Computed values

r²SCAN predicts that the Re_Ta defect in AlTa2C (space group No. 194) has a μ(Re) of 0 Bohr magnetons, a relaxation volume of -3.4 Å3, a shortest Re-C interatomic distance of 2.15 Å and a shortest Re-Al interatomic distance of 2.77 Å.